Computed values

According to optB86b-vdW on r2SCAN geometries, Ag diffusing by the vacancy mechanism in hexagonal palladium silicide in P-62m (on Pd's site, paired with a vacancy of Pd, rich limits set by the pure elements or spontaneous vacancies, ignoring other compounds) (remark: the same calculation in r2SCAN missed its lab check; diffusion in real samples may be far faster) has a Pd-rich activation energy for diffusion via equilibrium vacancies of 2.92 eV and a Si-rich activation energy for diffusion via equilibrium vacancies of 1.91 eV.
At the RPBE on r2SCAN geometries level, Ca diffusing by the vacancy mechanism in tetragonal Ru2Al3 in I4/mmm (on Ru's site, paired with a vacancy of Ru, rich limits set by the pure elements or spontaneous vacancies, ignoring other compounds) (remark: the same calculation in r2SCAN missed its lab check; diffusion in real samples may be far faster) shows a Ru-rich activation energy for diffusion via equilibrium vacancies of 4.44 eV and an Al-rich activation energy for diffusion via equilibrium vacancies of 2.76 eV.
At the RPBE on r2SCAN geometries level, Be diffusing by the vacancy mechanism in cubic Mo3Al in Pm-3n (starting from Be on Mo's site and a vacancy of Mo, whose lowest pair has Be moved to Al's site, rich limits set by the pure elements or spontaneous vacancies, ignoring other compounds) (remark: the same calculation in r2SCAN missed its lab check; an upper bound; diffusion in real samples may be far faster) shows a Mo-rich activation energy for diffusion via equilibrium vacancies of 4.96 eV and an Al-rich activation energy for diffusion via equilibrium vacancies of 4.65 eV.
At the PBEsol on r2SCAN geometries level, Zr migration by the vacancy mechanism in TaSi2 in P6222 (on Ta's site, paired with a vacancy of Ta, rich limits set by the pure elements or spontaneous vacancies, ignoring other compounds) (remark: the same calculation in r2SCAN missed its lab check; an upper bound; diffusion in real samples may be far faster) shows a Ta-rich activation energy for diffusion via equilibrium vacancies of 8.84 eV and a Si-rich activation energy for diffusion via equilibrium vacancies of 7.10 eV.
At the RPBE on r2SCAN geometries level, Rh migration by the vacancy mechanism in MoSi2 in I4/mmm (on Mo's site, paired with a vacancy of Mo, rich limits set by the pure elements or spontaneous vacancies, ignoring other compounds) (remark: the same calculation in r2SCAN missed its lab check; may not be converged with the cell's size; an upper bound; diffusion in real samples may be far faster) shows a Mo-rich activation energy for diffusion via equilibrium vacancies of 9.00 eV and a Si-rich activation energy for diffusion via equilibrium vacancies of 7.62 eV.
At the DFT-r2SCAN level, In migration by the vacancy mechanism in Mo2C in Pbcn (on Mo's site, paired with a vacancy of Mo, axes a < c < b, rich limits set by the pure elements or spontaneous vacancies, ignoring other compounds) (remark: this method missed its lab check; diffusion in real samples may be far faster) shows a Mo-rich activation energy for diffusion via equilibrium vacancies of 4.96 eV and a C-rich activation energy for diffusion via equilibrium vacancies of 4.70 eV.
According to RPBE on r2SCAN geometries, Ir diffusing by the vacancy mechanism in tetragonal niobium trialuminide in I4/mmm (on Al's site, paired with a vacancy of Al, rich limits set by the pure elements or spontaneous vacancies, ignoring other compounds) (remark: the same calculation in r2SCAN missed its lab check; diffusion in real samples may be far faster) has a Nb-rich activation energy for diffusion via equilibrium vacancies of 3.44 eV and an Al-rich activation energy for diffusion via equilibrium vacancies of 4.00 eV.
At the PBEsol on r2SCAN geometries level, Si diffusing by the vacancy mechanism in cubic OsAl in Pm-3m (starting from Si on Os's site and a vacancy of Os, whose lowest pair has Si moved to Al's site, rich limits set by the pure elements or spontaneous vacancies, ignoring other compounds) (remark: the same calculation in r2SCAN missed its lab check; an upper bound; diffusion in real samples may be far faster) shows an Os-rich activation energy for diffusion via equilibrium vacancies of 3.05 eV and an Al-rich activation energy for diffusion via equilibrium vacancies of 2.35 eV.
According to PBEsol on r2SCAN geometries, Li diffusing by the vacancy mechanism in trigonal Ni2Al3 in P-3m1 (on Al's site, paired with a vacancy of Al, rich limits set by the pure elements or spontaneous vacancies, ignoring other compounds) (remark: the same calculation in r2SCAN missed its lab check; an upper bound; diffusion in real samples may be far faster) has a Ni-rich activation energy for diffusion via equilibrium vacancies of 2.75 eV and an Al-rich activation energy for diffusion via equilibrium vacancies of 3.78 eV.
According to PBEsol on r2SCAN geometries, Si migration by the vacancy mechanism in Al in Fm-3m (on Al's site, paired with a vacancy of Al) (remark: the same calculation in r2SCAN missed its lab check on differences between solutes) has an activation energy for diffusion including vacancy formation, thermal equilibrium vacancies of 1.22 eV and a diffusion activation energy at constant vacancy concentration of 0.53 eV.
At the DFT-r2SCAN level, Re migration by the vacancy mechanism in RuTi in Pm-3m (on Ru's site, paired with a vacancy of Ru, rich limits set by the pure elements or spontaneous vacancies, ignoring other compounds) (remark: this method missed its lab check; diffusion in real samples may be far faster) shows a Ru-rich activation energy for diffusion via equilibrium vacancies of 7.71 eV and a Ti-rich activation energy for diffusion via equilibrium vacancies of 6.01 eV.
At the optB86b-vdW on r2SCAN geometries level, Cr diffusing by the vacancy mechanism in hexagonal vanadium aluminum carbide in P63/mmc (on Al's site, paired with a vacancy of Al) (remark: the same calculation in r2SCAN missed its lab check; diffusion in real samples may be far faster) shows a Q with thermal equilibrium vacancies (relative to bulk Al) of 3.91 eV.
At the optB86b-vdW on r2SCAN geometries level, La diffusing by the vacancy mechanism in cubic ScAl in Pm-3m (starting from La on Al's site and a vacancy of Al, whose lowest pair has La moved to Sc's site, rich limits set by the pure elements or spontaneous vacancies, ignoring other compounds) (remark: the same calculation in r2SCAN missed its lab check; the whole cell distorts, so it may depend on the cell's size; may not be converged with the cell's size; an upper bound; diffusion in real samples may be far faster) shows a Sc-rich activation energy for diffusion via equilibrium vacancies of 2.33 eV and an Al-rich activation energy for diffusion via equilibrium vacancies of 3.28 eV.
At the RPBE on r2SCAN geometries level, Pd diffusing by the vacancy mechanism in trigonal diniobium nitride in P-31m (on Nb's site, paired with a vacancy of Nb, rich limits set by the pure elements or spontaneous vacancies, ignoring other compounds) (remark: the same calculation in r2SCAN missed its lab check; diffusion in real samples may be far faster) shows a Nb-rich activation energy for diffusion via equilibrium vacancies of 5.39 eV and a N-rich activation energy for diffusion via equilibrium vacancies of 4.17 eV.
According to DFT-r2SCAN, Pd diffusing by the vacancy mechanism in cubic ruthenium aluminide in Pm-3m (starting from Pd on Al's site and a vacancy of Al, whose lowest pair has Pd moved to Ru's site, rich limits set by the pure elements or spontaneous vacancies, ignoring other compounds) (remark: this method missed its lab check; a structure wasn't relaxed in its final electronic state; a lower, disordered structure isn't counted; an upper bound; the vacancy wasn't relaxed in its final electronic state; diffusion in real samples may be far faster) has a Ru-rich activation energy for diffusion via equilibrium vacancies of 5.19 eV and an Al-rich activation energy for diffusion via equilibrium vacancies of 6.61 eV.
According to PBEsol on r2SCAN geometries, Os migration by the vacancy mechanism in W2C in P-31m (on W's site, paired with a vacancy of W, rich limits set by the pure elements or spontaneous vacancies, ignoring other compounds) (remark: the same calculation in r2SCAN missed its lab check; diffusion in real samples may be far faster) has a W-rich activation energy for diffusion via equilibrium vacancies of 4.39 eV and a C-rich activation energy for diffusion via equilibrium vacancies of 4.28 eV.
According to PBEsol on r2SCAN geometries, Ir diffusing by the vacancy mechanism in tetragonal copper dialuminide in I4/mcm (starting from Ir on Al's site and a vacancy of Al, whose lowest pair has Ir moved to Cu's site, rich limits set by the pure elements or spontaneous vacancies, ignoring other compounds) (remark: the same calculation in r2SCAN missed its lab check; a lower, disordered structure isn't counted; diffusion in real samples may be far faster) has a Cu-rich activation energy for diffusion via equilibrium vacancies of 2.03 eV and an Al-rich activation energy for diffusion via equilibrium vacancies of 2.29 eV.
At the DFT-r2SCAN level, Co diffusing by the vacancy mechanism in orthorhombic zirconium disilicide in Cmcm (on Zr's site, paired with a vacancy of Zr, axes c < a < b, rich limits set by the pure elements or spontaneous vacancies, ignoring other compounds) (remark: this method missed its lab check; diffusion in real samples may be far faster) shows a Zr-rich activation energy for diffusion via equilibrium vacancies of 5.94 eV and a Si-rich activation energy for diffusion via equilibrium vacancies of 4.36 eV.
According to DFT-r2SCAN, Hf diffusing by the vacancy mechanism in cubic niobium monocarbide in Fm-3m (on Nb's site, paired with a vacancy of Nb, rich limits set by the pure elements or spontaneous vacancies, ignoring other compounds) (remark: this method missed its lab check; diffusion in real samples may be far faster) has a Nb-rich activation energy for diffusion via equilibrium vacancies of 8.31 eV and a C-rich activation energy for diffusion via equilibrium vacancies of 8.25 eV.
According to optB86b-vdW on r2SCAN geometries, Ti-vacancy-assisted migration of Ti-site Zn in tetragonal Ti2CN in I41/amd (an ordered alloy) (remark: the same calculation in r2SCAN missed its lab check; diffusion in real samples may be far faster) has a Q with thermal equilibrium vacancies (relative to bulk Ti) of 9.74 eV.
At the DFT-r2SCAN level, Bi diffusing by the vacancy mechanism in cubic tantalum carbide in Fm-3m (on Ta's site, paired with a vacancy of Ta, rich limits set by the pure elements or spontaneous vacancies, ignoring other compounds) (remark: this method missed its lab check; a saddle isn't fully relaxed; diffusion in real samples may be far faster) shows a Ta-rich activation energy for diffusion via equilibrium vacancies of 7.42 eV and a C-rich activation energy for diffusion via equilibrium vacancies of 6.79 eV.